Within PBEsol on HSE06 geometries, the B–B complex (B_{C}–B_{C}) in beta-silicon carbide (3C polytype, charge -1, spin 1/2, about C2v symmetry, nucleus: C with 4 Si at 1.88 to 1.89 Å, 6.19 Å from the atom with the most spin, mean of 2 alike) is found to have an isotropic HFCC for ¹³C of 1.52 MHz, a ¹³C anisotropic hyperfine parameter b (A∥ = a + 2b) of 1.46 MHz and a ∫(ρ↑ − ρ↓) dV over the atom's Voronoi cell of 0.013 electrons.
Within DD-PBE0 on HSE06 geometries, the Al–C complex (Al_{Zr}–C_{O}) in monoclinic zirconia (charge +2, spin 1/2, on the O site with 3 Zr at a mean 2.09 Å, about C1 symmetry, nucleus: C with 2 O at 1.34 to 1.38 Å, 1 Al at 1.94 Å and 1 Zr at 2.63 Å, part of the defect and with the most spin) is found to have an isotropic HFCC for ¹³C of 50.9 MHz, a ¹³C anisotropic hyperfine parameter b (A∥ = a + 2b) of 52.2 MHz and a ∫(ρ↑ − ρ↓) dV over the atom's Voronoi cell of 0.514 electrons.
Within PBEsol on HSE06 geometries, the C–Cl complex (C_{Al}–Cl_{O}) in α-alumina [#167] (charge +1, spin 1/2, about C1 symmetry, nucleus: C with 3 O at 1.35 to 1.41 Å, part of the defect and with the most spin) is found to have an isotropic HFCC for ¹³C of 544 MHz, a ¹³C anisotropic hyperfine parameter b (A∥ = a + 2b) of 72.1 MHz and a ∫(ρ↑ − ρ↓) dV over the atom's Voronoi cell of 0.643 electrons.
The Mg–Si complex (Mg_{C}–Si_{C}) in C (carbon) [#227] (charge +1, spin 1/2, about Cs symmetry, nucleus: C with 4 C at 1.48 to 1.57 Å, 1.48 Å from the atom with the most spin, mean of 2 alike) was studied in r2SCAN on HSE06 geometries (remark: probably depends on the cell's size; in a test radical the isotropic part was over 25% off the all-electron value), where its isotropic HFCC for ¹³C equals -7.02 MHz and its ¹³C anisotropic hyperfine parameter b (A∥ = a + 2b) equals 2.60 MHz.
Within HSE06, the C–Ca complex (C_{N}–Ca_{Al}) in wurtzite aluminum nitride (charge +1, spin 1/2, about Cs symmetry, nucleus: C with 3 Al at 1.97 to 1.98 Å and 1 Ca at 2.31 Å, part of the defect, 3.75 Å from the atom with the most spin) (remark: this charge is never the stable one) is found to have an isotropic HFCC for ¹³C of -1.42 MHz, a ¹³C anisotropic hyperfine parameter b (A∥ = a + 2b) of -31.6 MHz, a ∫(ρ↑ − ρ↓) dV over the atom's Voronoi cell of -0.006 electrons and a Np↑ − Np↓ in the atom's PAW sphere of -0.002 electrons.